Simulation summary

Ca2H3Br [P-3m1] by r2SCANh => cell volume per atom 15.0 Å³ per atom
wurtz-stannite Li2CdSnS4 by DD-r2SCANH with spin-orbit coupling => offset of the lowest direct gap above the band gap computed with DD-r²SCANH 0.00 eV